Computed values

- NiZrO3 (R-3): DFT-PBEsol E_form -2.22 eV/atom
- TlAu2BiCl6 (R-3): DFT-PBEsol (remark: doubtful: it relaxed to a cell whose proportions differ from the given one's by over 8%) E_form -0.57 eV/atom
- Ti4MoGeSi2 (Cmmm): DFT-PBEsol E_form -0.56 eV/atom
- Ca3SnF2 (Cmcm): DFT-PBEsol E_form -2.30 eV/atom
- Ti6TlInN2 (P4/mmm): DFT-PBEsol E_form -0.95 eV/atom
- SnGe11 (C222): rVV10 (remark: doubtful: it includes the strain energy of another functional's geometry) E_form 0.05 eV/atom
- SiO2 (P6222): DFT (LDA) E_form -3.14 eV/atom [measured: SiO2 (crII): formation enthalpy = -910.7 kJ/mol (298.15 K, crystalline, low-temperature phase)]
- SnPbGe2 (Cc): DFT-PBEsol E_form 0.17 eV/atom